formula; symmetry; method; result
monoclinic rubidium indium bromide Rb5InBr6; #12; r2SCAN+rVV10; "E_hull 21 meV atom⁻¹; cohesive energy 3.07 eV per atom; ρ_calc 3.60 g/cm^3"
YMnAl5; P4/mmm; r²SCAN; "ε_1 at 633 nm -1.9; imaginary permittivity ε″ at 633 nm 22"
triclinic gold indium antimonide Au4InSb2; #2; r²SCAN; "Au-5d N(E_F) per eV per Au atom 0.10; In-5s N(E_F) per eV per In atom 0.11; In-5p N(E_F) per eV per In atom 0.33; Sb-5s N(E_F) per eV per Sb atom 0.046; Sb-5p N(E_F) per eV per Sb atom 0.56"
tetragonal ordered NaLiSe0.5S0.5; #99; r²SCAN; "n(Se 4p) per atom summed over filled states 5.4; occupied Se 4p band center relative to the valence band maximum -1.19 eV; n(S 3p) per atom summed over filled states 5.4; occupied S 3p band center relative to the valence band maximum -1.38 eV"
tetragonal intermetallic VCu4Zn5; #123; r²SCAN; "average Bader volume of V 12.4 Å^3; average Bader volume of Cu 12.6 Å^3; average Bader volume of Zn 12.9 Å^3"
rhombohedral chromium titanium selenide CrTi4Se8; #166; r²SCAN; "average Bader volume of Cr 12.2 Å^3; average Bader volume of Ti 9.9 Å^3; average Bader volume of Se 29.1 Å^3"
Ba5Ag6; Cmmm; r²SCAN; "unscreened plasma frequency 2.76 eV; RMS Fermi velocity 4.09 ×10⁵ m/s; interconnect figure of merit ρλ 29.1 ×10⁻¹⁶ Ω m²; ω_p,min 2.11 eV; max. plasma freq. 3.30 eV; resistivity–mean free path product along the best axis 22.4 ×10⁻¹⁶ Ω m²"
monoclinic CaTe2O5; #14; r²SCAN; "average Bader volume of Ca 12.1 Å^3; average Bader volume of Te 21.0 Å^3; average Bader volume of O 16.5 Å^3"